DFT results

* a shorted capacitor of polar (Pca21) HfO2 (001) between Mo(110) electrodes, 8 cation planes thick, bcc Mo strained to fit the film, abrupt single-domain model, polarization counted from cubic fluorite, with 1/2 O added and 1/2 H added for each outermost cation at its top interface, polarized toward the top interface, at the interface that the polarization points toward: r²SCAN+rVV10 (remark: not checked against measurements) Δz<sub>max</sub> of the film's O beyond its outermost cations 1.31 Å